The reaction MoOF4 → MoOF3* + F* at a full inhibitor layer of aniline (bound by aniline → C6H6N* + ½ H2; 4.5 per nm²) on bare TiN(100) (1.78 nm² cell, gas at 10 Pa) was studied in transition-state theory on optB88-vdW//r2SCAN+rVV10 (remark: not checked against measurements; from a constrained structure, not a true saddle; other bonds change too; the adsorbed precursor is ionized, so this holds only at about one per cell; the inhibitors move aside, over an unknown barrier; the top may be a constrained point on the way into the layer; with estimated vibrations), where its log₁₀ of the net reaction rate per surface site (s⁻¹) at 250 °C, side reactions ignored equals -5.2, its log₁₀ of the net reaction rate per surface site (s⁻¹) at 400 °C, side reactions ignored equals -4.0 and its log₁₀ of the net reaction rate per surface site (s⁻¹) at 550 °C, side reactions ignored equals -3.2.
Si2H6 adsorbed at the fluorinated (0001) face of α-Al2O3, 15.3 bridging F per square nanometre (adsorbed without dissociation, 0.73/nm²) was studied in r2SCAN+rVV10 (remark: some Bader basins are ill defined), where its net charge of the adsorbed species by Bader partitioning equals 0.02 e.